Computed values

* Zn4SeS3 (P-43m), Ir on Zn's site, an ordered alloy: HSE06 hybrid DFT distance from the Ir atom to its nearest neighbour, S (charge -1) 2.31 Å, displacement of the Ir atom from the lattice site (charge -1) 0.40 Å, distance from the Ir atom to its nearest neighbour, S (charge -2) 2.33 Å, displacement of the Ir atom from the lattice site (charge -2) 0.73 Å